DFT results

PW6B95-D3(BJ)//ωB97X-D3(BJ) predicts that the gas-phase oxidative addition RhCp + SiH2Cl2 → Rh(SiH2Cl)CpCl (remark: the same calculation in ωB97M-V missed its lab check on activation energies) has a transition-state enthalpy at 298 K (relative to the separated reactants, singlet path, step 2 of 2) of -125.0 kJ/mol.

a mean-field microkinetic model on optB88-vdW//rev-vdW-DF2 (worse than guessing on published processes) gives thermal Mo ALD on Mo(110) (MoCl₅/purge/AlH₃(N(CH₃)₃)/purge) (doses: 10 Pa for 2 s then 100 Pa for 10 s, with 5 s purges) (remark: this model missed its lab check; some by-products' volatility is assumed; saturation is unsure, as dense layers rebuild the surface; the cycles deposit an excess of the co-reactant's metal, off the film's composition, with solid C favoured; the co-reactant alone keeps depositing its own metal) a net Mo growth per cycle (300 °C) of 18 atoms/nm² and a net Mo growth per cycle (400 °C) of 18 atoms/nm².

harmonic transition-state theory on optB88-vdW//rev-vdW-DF2 predicts that the reaction SiClCH₃* → CH₃* + SiCl* on Si-terminated MnP-type RhSi(011) (axes b < a < c) (remark: the same calculation in rev-vdW-DF2 missed its lab check on barriers) has a log10 of the forward rate constant in s⁻¹ (200 °C) of 2.7, a log10 of the forward rate constant in s⁻¹ (300 °C) of 4.6, a log10 of the forward rate constant in s⁻¹ (400 °C) of 5.8 and a log10 of the backward rate constant in s⁻¹ (300 °C, per site at unit coverages) of 4.8.

LAK + Boltzmann transport with a constant mean free path gives LiPdH in P4/mmm, No. 123 (geometry optimized at the r²SCAN level) (remark: the same calculation in r2SCAN missed its lab check; a component's sign depends on the scattering that is assumed) an ordinary weak-field Hall coefficient at 295 K (negative if electron-like) (field along a) of -2.98 ×10⁻¹⁰ m³/C, an ordinary weak-field Hall coefficient at 295 K (negative if electron-like) (field along c) of 3.33 ×10⁻¹⁰ m³/C and an ordinary weak-field Hall coefficient at 295 K (negative if electron-like) (averaged over directions) of -0.874 ×10⁻¹⁰ m³/C.

binary-encounter-Bethe (BEB) theory on Hartree-Fock orbitals with an ωB97M-V threshold predicts that gaseous SbClBr2 (name: dibromochloroantimony) (remark: not checked against measurements) has a total electron-impact ionization cross section at 100 eV of 13.7 Å², a total electron-impact ionization cross section at 200 eV of 10.3 Å², a total electron-impact ionization cross section at 500 eV of 5.73 Å² and a total electron-impact ionization cross section at 1000 eV of 3.40 Å².

HSE06 on r2SCAN+rVV10 geometries predicts that wz-GaN with a cation-site Lu concentration of 16.7% (fully relaxed, one Ga₄₀Lu₈N₄₈ SQS, lowest unconstrained polarization switching pathway found for 48 f.u.) (remark: not checked against measurements) has a switching barrier of 89.8 meV per formula unit.

DD-r2SCAN predicts that Cr replacing Si in alpha-quartz silica (lowest-energy configuration for each charge state) (remark: not checked against measurements) has a relaxation volume (charge 0) of 6.0 Å³.

PBEsol predicts that wz-ZnO with a cation-site Ca concentration of 8.33% ((0001) film, in-plane biaxial strain +1%, a single quasi-random Zn₄₄Ca₄O₄₈ configuration) (remark: not checked against measurements) has an electromechanical coupling kt² of 13.1 %.

r2SCAN+rVV10 predicts that one copper atom on free-standing monolayer 1H-WSe₂ with one tungsten vacancy (relaxed adsorption geometry, approach from above, periodic sheet of 80 atoms) has a highest filled level relative to the vacuum (on the atom's side) of -5.01 eV and a lowest empty level relative to the vacuum (on the atom's side) of -4.66 eV.

RPBE + harmonic transition-state theory on rescaled r2SCAN geometries and vibrations predicts that H migration by the interstitial mechanism in Mo2C in Pbcn (no tunneling, in the fastest direction, along [001]) (remark: not checked against measurements) has a log10 of the diffusivity in m²/s (100 °C) of -14.4, a log10 of the diffusivity in m²/s (400 °C) of -10.7, a log10 of the diffusivity in m²/s (800 °C) of -9.1, an activation energy of diffusion (Arrhenius slope at 400 °C) of 0.59 eV and a log10 of the diffusion prefactor D0 in m²/s (400 °C) of -6.3.

HISS gives Sb replacing Al in α-alumina (M_tot = 0 μ_B at q = 0, M_tot = 1 μ_B at q = -1) (remark: such values missed their lab check) a relaxation energy (charge 0, from the geometry of charge -1) of 1.84 eV, a Huang Rhys factor (charge 0, from the geometry of charge -1) of 52, an effective phonon energy (charge 0, along the 0/-1 configuration coordinate) of 30 meV, a relaxation energy (charge -1, from the geometry of charge 0) of 2.20 eV, a Huang Rhys factor (charge -1, from the geometry of charge 0) of 71 and an effective phonon energy (charge -1, along the 0/-1 configuration coordinate) of 27 meV.

RPBE//rev-vdW-DF2 predicts that adsorbed Mo(NH₂)F₂ on β-phase Mo₂N(001) with a mixed Mo–N termination (remark: the same calculation in rev-vdW-DF2 missed its lab check) has a formation energy (against Mo(s), HF(g), NH3(g) and H2(g)) of -2.06 eV.

transition-state theory on rev-vdW-DF2//r2SCAN+rVV10 gives WCl5 adsorbed on W(110) (clean surface) (1.13 nm² of surface per supercell) (remark: this method missed its lab check on desorption; a lower, reacted state exists) a Arrhenius activation energy of molecular desorption (250 °C) of 5.55 eV, a log10 of the rate constant of molecular desorption in s⁻¹ (150 °C) of -47.7, a log10 of the rate constant of molecular desorption in s⁻¹ (250 °C) of -35.1, a log10 of the rate constant of molecular desorption in s⁻¹ (350 °C) of -26.5 and a log10 of the rate constant of molecular desorption in s⁻¹ (450 °C) of -20.3.

rev-vdW-DF2//r2SCAN+rVV10 gives the reaction HF(g) → HF(surface, split or whole) on 4H-SiC(0001), with one H on each top Si atom, after adsorbing 3.1 HF per nm² (0.98 nm² cell) (remark: r2SCAN+rVV10 missed its lab check on metals; a rebuilt layer, which a real surface needn't reach; on the hexagonally stacked one of this polytype's two terraces) a mean reaction energy (from zero up to this coverage) of -0.89 eV and a mean reaction energy (from 2.0 per nm² up to this coverage) of -1.00 eV.

r2SCAN+rVV10 predicts that aluminum ad-atom on a single freestanding sheet of 2H-phase MoS₂ (remark: depends on the cell's size; a carrier spreads over the cell; not checked against measurements) has a binding energy of the free neutral atom to the sheet (positive if bound) of 1.67 eV.

RPBE//rev-vdW-DF2 predicts that the reaction Al(CH3)3* → Al(CH3)2* + CH3* on Al/Ni-terminated NiAl(110) precovered with 1.2 iPr-amd per nm² (1.64 nm² cell, iPr-amd: N,N'-diisopropylacetamidinate) (remark: the saddle has no imaginary mode on a rigid slab) has an energy of the transition state relative to the gas-phase reactant of 1.58 eV.

r2SCAN+rVV10 predicts that a surface Ru atom (bonded to 6 Al and 4 Ru, and to 2 F of the adsorbate; 0.1 Å above the adsorbate-free surface's top heavy atom) beside reacted CF3 (split into CF (on Ru) and 2 × F (on Al and Ru)) on clean RuAl(110) surface (adsorption density 1.00 nm⁻²) (remark: other products may be lower) has a shortest bond length Ru-Al of 2.51 Å, a longest bond length Ru-Al of 2.82 Å, a shortest bond length Ru-Ru of 2.90 Å, a longest bond length Ru-Ru of 3.01 Å, a shortest bond length Ru-F (to the adsorbate) of 2.38 Å and a longest bond length Ru-F (to the adsorbate) of 2.40 Å.

r2SCAN+rVV10 predicts that a substrate-free ZrO₂ film 12 cation layers thick, cut parallel to the (100) plane of the monoclinic P21/c crystal (pristine surface) (remark: not checked against measurements) has a mean bond length in cation layer 1 (counted from the surface, mean of both faces) of 2.086 Å, a mean bond length in cation layer 2 (counted from the surface, mean of both faces) of 2.139 Å, a mean bond length in cation layer 3 (counted from the surface, mean of both faces) of 2.144 Å, a mean bond length in cation layer 4 (counted from the surface, mean of both faces) of 2.143 Å, a mean bond length in cation layer 5 (counted from the surface, mean of both faces) of 2.143 Å and a mean bond length in cation layer 6 (counted from the surface, mean of both faces) of 2.143 Å.

PBE0-D3(BJ) gives gaseous Hf(vinyl)(NMe2)3 a Hf-C distance (centre to ligand) of 2.234 Å, a Hf-N distance (centre to ligand) of 2.020 Å, an intrinsic atomic orbital charge on the central Hf of 1.35 e and a Bader charge on the central Hf of 2.39 e.

RPBE//rev-vdW-DF2 gives the reaction CH3CH(CH3)N* → CH3C(CH3)N* + H* on Al-terminated θ-CuAl2(001) an activation barrier from the adsorbed reactant of 1.08 eV.

RPBE//r2SCAN+rVV10 gives the ligand transfer O* + SO2Cl2 → O-SO2Cl* + Cl*, which hands Cl to a top Hf atom (originally bonded to 5 O) on bare amorphous HfO2 (1.19 nm² cell) (remark: not checked against measurements; one patch of a glass that a learned potential made) an adsorption energy before reaction (negative if bound) of 0.16 eV, a reaction energy (from the separated reactants to the product) of -1.38 eV and a reaction energy (from the separated reactants to the product, at the best site found) of -2.19 eV.

B2GP-PLYP-D3(BJ)//ωB97X-D3(BJ) predicts that the gas-phase ion-pair formation e⁻ + ZrCl3(Me-amd) → ZrCl2(Me-amd)⁺ + Cl⁻ + e⁻ (Me-amd: N,N'-dimethylacetamidinato) (remark: not checked against measurements) has a thermochemical threshold energy at 0 K of 7.09 eV.

PBEsol on r2SCAN+rVV10 geometries predicts that a substrate-free Hf₀.₅Zr₀.₅O₂ film with a thickness of 5 cation layers, cut parallel to the (111) plane of the polar Pca21 crystal (c as the polar axis, Hf layers alternating with Zr layers, each surface carrying 1 adsorbed NH₃ per 45 Å²) (remark: not checked against measurements; sensitive to the arrangement of H) has a vacuum level at the polarization's positive face minus that at its negative face of -1.39 eV.

HSE06 predicts that Au replacing Zn in B4 zinc oxide (charge 0, spin 1/2, about Cs symmetry, nucleus: Au with 3 O at 2.04 to 2.25 Å, part of the defect and with the most spin) has a net spin on the atom (in its Voronoi cell) of 0.480 electrons, a net s spin on the atom (in its PAW sphere) of 0.035 electrons, a net p spin on the atom (in its PAW sphere) of 0.015 electrons and a net d spin on the atom (in its PAW sphere) of 0.404 electrons.

PBEsol on HSE06 geometries predicts that Cu replacing Si in zinc-blende Si₀.₅Ge₀.₅ in F4̄3m, No. 216 (an ordered alloy, charge -2, spin 1/2, about Cs symmetry, nucleus: Ge with 4 Si at 2.40 to 2.41 Å, 3.99 Å from the atom with the most spin, mean of 2 alike) has a net spin on the atom (in its Voronoi cell) of 0.024 electrons.

r2SCAN-D4//ωB97X-D3(BJ) predicts that the gas-phase EI fragmentation TeOBr + e⁻ → [TeBr]⁺ + O + 2e⁻ (remark: not checked against measurements) has a thermochemical threshold energy at 0 K of 12.39 eV.

HSE06 predicts that a V_O filled by two H in amorphous In-Ga-O, In:Ga = 2:1 (mean over sites, EF = E_CBM, vs. ½O₂ and ½H₂) (remark: a learned potential made the glass; not checked against measurements) has a formation energy (charge +2) of 2.27 eV and a formation energy (charge 0) of 4.05 eV.

B2GP-PLYP-D3(BJ)//ωB97X-D3(BJ) gives the gas-phase dissociation WOCl4(OMe2) → WOCl3(OMe2) + Cl (remark: not checked against measurements) a bond dissociation energy at 0 K of 2.74 eV.

r2SCAN+rVV10//rev-vdW-DF2 gives cleavage of iodine from surface-bound SiCl₂I, with SiCl₂ and I both staying adsorbed, on CoSi₂(111) terminated by silicon (remark: the same calculation in rev-vdW-DF2 missed its lab check; the top lies below the separated reactants or products) an activation barrier from the adsorbed reactant of -0.06 eV.

RPBE//rev-vdW-DF2 predicts that Ir(CH2CHCCH2)Cp adsorbed on Ir(111) (remark: the same calculation in rev-vdW-DF2 missed its lab check) has a formation energy (against Ir(s), CH4(g) and H2(g)) of 10.72 eV.

RPBE at r2SCAN's lattice predicts that a pair made of Ga replacing In and the H interstitial in c-indium oxide (charge +1, C1 symmetry, local vibrational mode: the 2nd highest of 4, a bend or wag of H across its bond to O) has a harmonic wavenumber of 999 cm-1.

HSE06 on r2SCAN+rVV10 geometries gives wz-ZnO with a cation-site Cd concentration of 16.7% (stress-free, single Zn₄₀Cd₈O₄₈ special quasirandom structure, collective polarization reversal through the hexagonal-BN-like intermediate) (remark: not checked against measurements) a switching barrier of 127.4 meV per formula unit.